Calculated properties

The Ta(i) defect in Bi3SbTe6 [R-3m, #166] (atomically ordered alloy) was studied in r2SCAN+rVV10 (remark: this charge state isn't settled), where its r_min(Ta–Te), charge state q = +3 equals 2.69 angstrom and its r_min(Ta–Te), charge state q = +2 equals 2.76 angstrom.